DFT results

compound, symmetry, functional, result
L21 Rh2MnAl, -, r²SCAN, largest atom-resolved magnetic moment 3.88 μ_B; μ_0M_s 0.00 T; modulus of the electron spin polarization P(EF) 0.00 %; FM stabilisation energy against the most favourable competing order -20 meV per magnetic atom
Gd3Si3B, Imm2, r²SCAN, largest atom-resolved magnetic moment 7.24 μ_B; μ_0M_s 0.00 T; modulus of the electron spin polarization P(EF) 0.00 %; FM stabilisation energy against the most favourable competing order -11 meV per magnetic atom
Rb6Mn2ZrO2F10, I4/mmm, r²SCAN+U+rVV10, largest atom-resolved magnetic moment 4.21 μ_B; μ_0M_s 0.00 T; FM stabilisation energy against the most favourable competing order -25 meV per magnetic atom
Mg6Ni5O12, P31, r²SCAN+U, largest atom-resolved magnetic moment 1.66 μ_B; μ_0M_s 0.00 T; FM stabilisation energy against the most favourable competing order -73 meV per magnetic atom
TiMnB4, P6/mmm, r²SCAN, largest atom-resolved magnetic moment 2.81 μ_B; μ_0M_s 0.00 T; modulus of the electron spin polarization P(EF) 0.00 %; FM stabilisation energy against the most favourable competing order -13.9 meV per magnetic atom
Mg3VS4, Pm-3m, r²SCAN, largest atom-resolved magnetic moment 2.48 μ_B; μ_0M_s 0.00 T; FM stabilisation energy against the most favourable competing order -86 meV per magnetic atom
Sr6PbFe4O10Br4Cl2, P-4m2, r²SCANh, largest atom-resolved magnetic moment 3.75 μ_B; μ_0M_s 0.00 T; FM stabilisation energy against the most favourable competing order -311 meV per magnetic atom
HfFeSb, F-43m, r²SCAN, largest atom-resolved magnetic moment 1.52 μ_B; μ_0M_s 0.20 T; modulus of the electron spin polarization P(EF) 100 %; FM stabilisation energy against the most favourable competing order 23 meV per magnetic atom